Crystal & Theory & Remark & Adsorbate binding energy (negative = attractive) [eV] & E$_f$ [CH$_4$(g)/NH$_3$(g)/H$_2$(g) reference] [eV] \\
\hline
CH$_3$NCH$_2$ adspecies on the Si termination of NiSi$_2$(111) & RPBE//rev-vdW-DF2 & the same calculation in rev-vdW-DF2 missed its lab check & -0.59 & 2.73 \\